Computed values

- ScAlPAs (R3m), +1% biaxial strain in the (11-20) plane, other dimensions held: r2SCAN+D3(BJ)-ATM computed bandgap energy 1.18 eV
- Y2ZnSi2 (Immm): PET-MAD-S 1.6 (machine-learned potential) (remark: without LO-TO splitting) ω$_{max}$(Γ) 324 cm-1
- ScZrMo4 (F-43m): PET-MAD-S 1.6 (machine-learned potential) formation enthalpy -0.11 eV/atom
- monoclinic PtSeSO$_{8}$ (Cm): HSE06+D3 maximum phonon frequency at Γ (simulation cell) 1362 cm-1, mixing energy relative to PtS$_{2}$O$_{8}$ and PtSe$_{2}$O$_{8}$ in the C2/m structure 2.488 meV/atom
- orthorhombic RhLiF$_{4}$ (Cmmm): rVV10 incompressibility 64 GPa
- SiTeH2 (Cm): AFQMC cohesive energy 2.778 eV/atom
- Zr4AgCu (P4/mmm): DFT (r2SCAN) lowest optical phonon frequency at Γ (imaginary shown as negative) 76.36 cm-1
- wurtsalt ZrZnN$_{2}$ (P3m1), under biaxial strain of +1.5% in the (0001) plane: TASK computed bandgap energy 2.94 eV